| Formula | Space group | Method | Remark | Energy relative to the Fmmm order [meV/atom] |
|---|---|---|---|---|
| InGaSeTe | P42/mcm | PW91 | doubtful: it includes the strain energy of another functional's geometry | 0.386 |